{"formula": "gas-phase reaction [Y(NEtMe)3]2 → 2 Y(NEtMe)3", "xc": "ωB97M(2)//PBE0-D3(BJ)", "remark": "not checked against measurements", "ΔH_diss at 298 K [kJ mol⁻¹]": 246.4}